Simulation summary

Calculations on TlLaSe2 (R-3m, No. 166) with r2SCAN+rVV10 yield an elastic constant C11 of 73.0 GPa, an elastic constant C12 of 23.8 GPa, an elastic constant C13 of 29.6 GPa, an elastic constant C33 of 58.5 GPa, an elastic constant C44 of 26.2 GPa and an elastic constant C14 of 11.0 GPa.
Calculations on V3O5F (P21, No. 4) with r2SCAN+U yield an elastic constant C11 of 318 GPa, an elastic constant C12 of 156 GPa, an elastic constant C13 of 118 GPa, an elastic constant C22 of 263 GPa, an elastic constant C23 of 150 GPa and an elastic constant C33 of 349 GPa.
Calculations on Ca2ZnSb (Amm2, No. 38) with r2SCAN+rVV10 yield an elastic constant C44 of 24.1 GPa, an elastic constant C55 of 35.4 GPa and an elastic constant C66 of 42.5 GPa.
With r2SCAN, we obtain for Y3Ag4Zn2 (Amm2, No. 38) an elastic constant C11 of 87.7 GPa, an elastic constant C12 of 73.3 GPa, an elastic constant C13 of 73.6 GPa, an elastic constant C22 of 107 GPa, an elastic constant C23 of 59.0 GPa and an elastic constant C33 of 110 GPa.
Calculations on IrGaGe2 (Cmcm) with r2SCAN yield an elastic constant C11 of 218 GPa, an elastic constant C12 of 101 GPa, an elastic constant C13 of 116 GPa, an elastic constant C22 of 294 GPa, an elastic constant C23 of 59.3 GPa and an elastic constant C33 of 204 GPa.
With r2SCAN, we obtain for ScZrNiRu (Pmmm, No. 47) an elastic constant C44 of 50.1 GPa, an elastic constant C55 of 54.9 GPa and an elastic constant C66 of 61.4 GPa.
Calculations on InTaO4 (Pnc2) with r2SCAN yield an elastic constant C11 of 294 GPa, an elastic constant C12 of 155 GPa, an elastic constant C13 of 107 GPa, an elastic constant C22 of 274 GPa, an elastic constant C23 of 152 GPa and an elastic constant C33 of 251 GPa.
Calculations on Ti5VC5 (C2/m, No. 12) with r2SCAN yield an elastic constant C46 of 2.7 GPa.
With r2SCAN, we obtain for Ca2Co2Si2C (C2/m) an elastic constant C44 of 60.6 GPa, an elastic constant C55 of 61.7 GPa, an elastic constant C66 of 82.0 GPa, an elastic constant C15 of -19.7 GPa, an elastic constant C25 of 0.8 GPa and an elastic constant C35 of 9.3 GPa.
Calculations on CrP4O12 (P-1, No. 2) with r2SCAN+U yield an elastic constant C45 of -10.8 GPa, an elastic constant C46 of -0.2 GPa and an elastic constant C56 of 2.1 GPa.
With r2SCAN, we obtain for Cu2GeTeSe2 (Imm2, No. 44) an elastic constant C44 of 40.2 GPa, an elastic constant C55 of 37.6 GPa and an elastic constant C66 of 17.5 GPa.
With r2SCAN, we obtain for HfCr6Ge6 (Amm2, No. 38) an elastic constant C44 of 88.6 GPa, an elastic constant C55 of 86.3 GPa and an elastic constant C66 of 87.6 GPa.